DFT results

## Ba3Cr2WO9 in P63/mmc, (11-20) surface, ending in 2 O over O
r2SCAN+U results
surface energy: 1.19 J/m2